{"compound": "methylated a-SiO2 (SiOCH model) with 2.8 Si-CH3 and 1.4 OH per nm²", "system": "reaction [C4H9O3P]H* + RuCp2 → [C4H9O3P]Ru(C5H5)* + CpH (RuCp2 = bis(cyclopentadienyl)ruthenium) at a full inhibitor layer of butylphosphonic acid (bound by BuPO3H2 + OH* → PC4H10O3* + H2O; 0.7 per nm²), at a gas pressure of 10 Pa, in a 1.45 nm² simulation cell", "method": "transition-state theory on r²SCAN+rVV10", "remark": "not checked against measurements; one patch of a glass that a learned potential made; the slab may have a lower form; with estimated vibrations", "log10 of the net rate per site in s⁻¹ at 150 °C, for this reaction in the absence of competing ones": -17.1, "log10 of the net rate per site in s⁻¹ at 250 °C, for this reaction in the absence of competing ones": -13.9, "log10 of the net rate per site in s⁻¹ at 350 °C, for this reaction in the absence of competing ones": -11.7}
{"compound": "bare Mo(110)", "system": "reaction [C4H9O3P]H* + Mo(NtBu)2(NMe2)2 → [C4H9O3P]Mo(NtBu)2(NMe2)* + HNMe2 (Mo(NtBu)2(NMe2)2 = bis(tert-butylimido)bis(dimethylamido)molybdenum) at a full inhibitor layer of butylphosphonic acid (bound by BuPO3H2 → PC4H10O3* + ½ H2; 5.9 per nm²), 1.54 nm² cell, gas at 10 Pa", "method": "transition-state theory on r²SCAN+rVV10", "remark": "not checked against measurements; from a constrained structure, not a true saddle; the final products' energy is unknown; with estimated vibrations", "log10 of the net rate per site in s⁻¹ at 150 °C, for this reaction in the absence of competing ones": -73.9, "log10 of the net rate per site in s⁻¹ at 250 °C, for this reaction in the absence of competing ones": -61.0, "log10 of the net rate per site in s⁻¹ at 350 °C, for this reaction in the absence of competing ones": -52.2}
{"compound": "clean Cu(111)", "system": "reaction AlMe3 → AlMe2* + Me* (AlMe3 = trimethylaluminium) at a full inhibitor layer of butanethiol (bound by BuSH → C4H9S* + ½ H2; 6.1 per nm²), less one molecule per cell,, at a gas pressure of 10 Pa, in a 1.48 nm² simulation cell", "method": "transition-state theory on optB88-vdW//r²SCAN+rVV10", "remark": "not checked against measurements; from a constrained structure, not a true saddle; the product can fall back, so it assumes a further step that takes 1 s; the top may be a constrained point on the way into the layer; with estimated vibrations", "log10 of the net rate per site in s⁻¹ at 150 °C, for this reaction in the absence of competing ones": -13.0, "log10 of the net rate per site in s⁻¹ at 250 °C, for this reaction in the absence of competing ones": -12.9, "log10 of the net rate per site in s⁻¹ at 350 °C, for this reaction in the absence of competing ones": -12.8}
{"compound": "non-crystalline HfO2 with 6.7 surface OH groups per square nanometer", "system": "reaction C6H5S* + H* → PhSH at a full inhibitor layer of benzenethiol (bound by PhSH + OH* → C6H5S* + H2O; 4.2 per nm²), 1.19 nm² supercell", "method": "transition-state theory on HSE06-D3(BJ)//r²SCAN+rVV10", "remark": "r2SCAN+rVV10 missed its lab check on layers' densities and losses; one patch of a glass that a learned potential made; the loss may only thin the layer", "log10 of the net rate per site in s⁻¹ at 150 °C, for this reaction in the absence of competing ones": 0.2, "log10 of the net rate per site in s⁻¹ at 250 °C, for this reaction in the absence of competing ones": 3.7, "log10 of the net rate per site in s⁻¹ at 350 °C, for this reaction in the absence of competing ones": 6.0, "log10 of the net rate per site in s⁻¹ at 450 °C, for this reaction in the absence of competing ones": 7.7}
{"compound": "clean Ru(0001)", "system": "reaction NH3 → NH2* + H*, at a gas pressure of 10 Pa, in a 1.01 nm² simulation cell", "method": "transition-state theory on rev-vdW-DF2//r²SCAN+rVV10", "remark": "this method missed its lab check on sticking probabilities; assumes that the H is carried off", "log10 of the net rate per site in s⁻¹ at 150 °C, for this reaction in the absence of competing ones": -0.1, "log10 of the net rate per site in s⁻¹ at 250 °C, for this reaction in the absence of competing ones": 1.6, "log10 of the net rate per site in s⁻¹ at 350 °C, for this reaction in the absence of competing ones": 1.6, "log10 of the net rate per site in s⁻¹ at 450 °C, for this reaction in the absence of competing ones": 1.6}
{"compound": "clean W(110)", "system": "reaction [C2H5O]* + HfCp2Me2 → Me* + [C2H5O]Hf(C5H5)2Me (HfCp2Me2 = bis(cyclopentadienyl)dimethylhafnium) at a full inhibitor layer of ethanol (bound by EtOH → C2H5O* + ½ H2; 6.7 per nm²), less one molecule per cell,, at a gas pressure of 10 Pa, in a 1.48 nm² simulation cell", "method": "transition-state theory on optB88-vdW//r²SCAN+rVV10", "remark": "not checked against measurements; a higher saddle may lie on the way; an inhibitor lifts off the surface, over an unknown barrier; from a constrained structure, not a true saddle; includes a rearrangement of the surface; the reference layer relaxed to a lower form; the separated products may be too high; the top may be a constrained point on the way into the layer; with estimated vibrations", "log10 of the net rate per site in s⁻¹ at 150 °C, for this reaction in the absence of competing ones": -21.8, "log10 of the net rate per site in s⁻¹ at 250 °C, for this reaction in the absence of competing ones": -18.4, "log10 of the net rate per site in s⁻¹ at 350 °C, for this reaction in the absence of competing ones": -16.1}
{"compound": "amorphous Si3N4, surface groups: 4.3 NH2/nm² + 4.3 NH/nm²", "system": "reaction [C5H7O2]* + HfCl4 → Cl* + [C5H7O2]HfCl3 at a full inhibitor layer of acetylacetone (enol) (bound by Hacac + NH2* → C5H7O2* + NH3; 3.4 per nm²), less one molecule per cell,, at a gas pressure of 10 Pa, in a 1.16 nm² simulation cell", "method": "transition-state theory on optB88-vdW//r²SCAN+rVV10", "remark": "not checked against measurements; an unconfirmed saddle; its edge-sharing tetrahedra may be unusually reactive; one patch of a glass that a learned potential made; the separated products may be too high; the slab has a lower form; with estimated vibrations", "log10 of the net rate per site in s⁻¹ at 150 °C, for this reaction in the absence of competing ones": -10.6, "log10 of the net rate per site in s⁻¹ at 250 °C, for this reaction in the absence of competing ones": -6.2, "log10 of the net rate per site in s⁻¹ at 350 °C, for this reaction in the absence of competing ones": -5.1}
{"compound": "non-crystalline Al2O3 with 7.2 surface OH groups per square nanometer", "system": "reaction Mo(CO)6 → Mo(CO)5* + CO at a full inhibitor layer of 1,2,4-triazole (bound by triazole + OH* → C2H2N3* + H2O; 2.7 per nm²), at a gas pressure of 10 Pa, in a 1.11 nm² simulation cell", "method": "transition-state theory on HSE06-D3(BJ)//r²SCAN+rVV10", "remark": "not checked against measurements; one patch of a glass that a learned potential made; the slab has a lower form; with estimated vibrations", "log10 of the net rate per site in s⁻¹ at 150 °C, for this reaction in the absence of competing ones": -10.2, "log10 of the net rate per site in s⁻¹ at 250 °C, for this reaction in the absence of competing ones": -8.4, "log10 of the net rate per site in s⁻¹ at 350 °C, for this reaction in the absence of competing ones": -7.1}
{"compound": "non-crystalline TiO2 with 4.1 surface OH groups per square nanometer", "system": "reaction O-[C6H11]* + Ru(EtCp)2 → O-Ru(EtCp)* + [C6H11]EtCp (Ru(EtCp)2 = bis(ethylcyclopentadienyl)ruthenium) at a full inhibitor layer of 3-hexyne (bound by hexyne + H* → C6H11*; 2.7 per nm²), at a gas pressure of 10 Pa, in a 1.46 nm² simulation cell", "method": "transition-state theory on HSE06-D3(BJ)//r²SCAN+rVV10", "remark": "not checked against measurements; a higher saddle may lie on the way; an unconfirmed saddle; one patch of a glass that a learned potential made; the separated products may be too high; with estimated vibrations", "log10 of the net rate per site in s⁻¹ at 150 °C, for this reaction in the absence of competing ones": -34.9, "log10 of the net rate per site in s⁻¹ at 250 °C, for this reaction in the absence of competing ones": -28.6, "log10 of the net rate per site in s⁻¹ at 350 °C, for this reaction in the absence of competing ones": -24.2}
{"compound": "a-WO3 surface (4.1 OH nm⁻²) representing the native oxide of tungsten", "system": "reaction O-H* + Hf(OiPr)4 → O-Hf(OiPr)3* + iPrOH (Hf(OiPr)4 = tetraisopropoxohafnium), at a gas pressure of 10 Pa, in a 1.46 nm² simulation cell", "method": "transition-state theory on HSE06-D3(BJ)//r²SCAN+rVV10", "remark": "r2SCAN+rVV10 missed its lab check on sticking probabilities; an upper limit; no saddle was found; one patch of a glass that a learned potential made; other bonds change too", "log10 of the net rate per site in s⁻¹ at 150 °C, for this reaction in the absence of competing ones": 4.1, "log10 of the net rate per site in s⁻¹ at 250 °C, for this reaction in the absence of competing ones": 4.1, "log10 of the net rate per site in s⁻¹ at 350 °C, for this reaction in the absence of competing ones": 4.0, "log10 of the net rate per site in s⁻¹ at 450 °C, for this reaction in the absence of competing ones": 4.0}
{"compound": "hydroxylated monoclinic ZrO2(-111), with 4.5 bridging OH per nm²", "system": "reaction MoCl5 → MoCl4* + Cl* at a full inhibitor layer of aniline (bound by aniline + OH* → C6H6N* + H2O; 2.3 per nm²), 1.33 nm² cell, gas at 10 Pa", "method": "transition-state theory on r²SCAN+rVV10", "remark": "not checked against measurements; an unconfirmed saddle; other bonds change too; the product can fall back, so it assumes a further step that takes 1 s; with estimated vibrations", "log10 of the net rate per site in s⁻¹ at 250 °C, for this reaction in the absence of competing ones": -3.8, "log10 of the net rate per site in s⁻¹ at 400 °C, for this reaction in the absence of competing ones": -3.1, "log10 of the net rate per site in s⁻¹ at 550 °C, for this reaction in the absence of competing ones": -3.3}